NaCrF6 (P-1) by r2SCAN+U shifted to the HSE06 gap => direct absorption onset at α = 1 μm⁻¹ 2.92 eV, computed absorption threshold measured from the band-gap energy 0.11 eV, direct absorption onset at α = 10 μm⁻¹ 4.58 eV, absorption coefficient at 589 nm from direct transitions 0.00 per μm, ideal PCE at 0.5 μm absorber thickness (direct transitions only) 2.9 %
Gd3ZnAlS7 (P63) by r2SCAN shifted to the HSE06 gap => direct absorption onset at α = 1 μm⁻¹ 3.46 eV, computed absorption threshold measured from the band-gap energy 0.23 eV, direct absorption onset at α = 10 μm⁻¹ 3.85 eV, absorption coefficient at 589 nm from direct transitions 0.00 per μm, ideal PCE at 0.5 μm absorber thickness (direct transitions only) 1.4 %
CsLiPbBr4 (P21/m) by r2SCAN shifted to the HSE06 gap+SOC => direct absorption onset at α = 1 μm⁻¹ 3.72 eV, computed absorption threshold measured from the band-gap energy 0.06 eV, direct absorption onset at α = 10 μm⁻¹ 3.75 eV, absorption coefficient at 589 nm from direct transitions 0.00 per μm, ideal PCE at 0.5 μm absorber thickness (direct transitions only) 0.5 %
Rb3GaS3 (C2/m) by r2SCAN+rVV10 shifted to the HSE06 gap => direct absorption onset at α = 1 μm⁻¹ 3.98 eV, computed absorption threshold measured from the band-gap energy 0.28 eV, direct absorption onset at α = 10 μm⁻¹ 4.52 eV, absorption coefficient at 589 nm from direct transitions 0.00 per μm, ideal PCE at 0.5 μm absorber thickness (direct transitions only) 0.0 %
C14H16N2O5S (P-1) by r2SCAN+rVV10 shifted to the HSE06 gap => direct absorption onset at α = 1 μm⁻¹ 4.13 eV, computed absorption threshold measured from the band-gap energy 0.19 eV, direct absorption onset at α = 10 μm⁻¹ 4.30 eV, absorption coefficient at 589 nm from direct transitions 0.00 per μm, ideal PCE at 0.5 μm absorber thickness (direct transitions only) 0.0 %
C4H7InO5 (Cmcm) by r2SCAN+rVV10 shifted to the HSE06 gap => direct absorption onset at α = 1 μm⁻¹ 6.91 eV, computed absorption threshold measured from the band-gap energy 0.64 eV, direct absorption onset at α = 10 μm⁻¹ 7.18 eV, absorption coefficient at 589 nm from direct transitions 0.00 per μm, ideal PCE at 0.5 μm absorber thickness (direct transitions only) 0.0 %
Na3Ce2PrS6 (C2/m) by r2SCAN shifted to the HSE06 gap (remark: 4f levels left out) => direct absorption onset at α = 1 μm⁻¹ 2.90 eV, computed absorption threshold measured from the band-gap energy 0.06 eV, direct absorption onset at α = 10 μm⁻¹ 5.31 eV, absorption coefficient at 589 nm from direct transitions 0.00 per μm, ideal PCE at 0.5 μm absorber thickness (direct transitions only) 5.0 %
Na3LiPu2O6 (C2/m) by r2SCAN shifted to the HSE06 gap => direct absorption onset at α = 1 μm⁻¹ 2.98 eV, computed absorption threshold measured from the band-gap energy 0.03 eV, direct absorption onset at α = 10 μm⁻¹ 3.09 eV, absorption coefficient at 589 nm from direct transitions 0.00 per μm, ideal PCE at 0.5 μm absorber thickness (direct transitions only) 4.7 %
C16H13BrO4 (P-1) by r2SCAN+rVV10 shifted to the HSE06 gap => direct absorption onset at α = 1 μm⁻¹ 4.05 eV, computed absorption threshold measured from the band-gap energy 0.55 eV, direct absorption onset at α = 10 μm⁻¹ 4.33 eV, absorption coefficient at 589 nm from direct transitions 0.00 per μm, ideal PCE at 0.5 μm absorber thickness (direct transitions only) 0.2 %
RbYS2 (R-3m) by r2SCAN+rVV10 shifted to the HSE06 gap => direct absorption onset at α = 1 μm⁻¹ 4.00 eV, computed absorption threshold measured from the band-gap energy 0.73 eV, direct absorption onset at α = 10 μm⁻¹ 4.04 eV, absorption coefficient at 589 nm from direct transitions 0.00 per μm, ideal PCE at 0.5 μm absorber thickness (direct transitions only) 0.0 %
diaspore (AlO(OH)) (Pnma) by r2SCAN shifted to the HSE06 gap => direct absorption onset at α = 1 μm⁻¹ 7.94 eV, computed absorption threshold measured from the band-gap energy 0.30 eV, direct absorption onset at α = 10 μm⁻¹ 8.53 eV, absorption coefficient at 589 nm from direct transitions 0.00 per μm, ideal PCE at 0.5 μm absorber thickness (direct transitions only) 0.0 %
Pb3TeO4I2 (Amm2) by r2SCAN shifted to the HSE06 gap => direct absorption onset at α = 1 μm⁻¹ 3.04 eV, computed absorption threshold measured from the band-gap energy 0.43 eV, direct absorption onset at α = 10 μm⁻¹ 3.61 eV, absorption coefficient at 589 nm from direct transitions 0.00 per μm, ideal PCE at 0.5 μm absorber thickness (direct transitions only) 3.6 %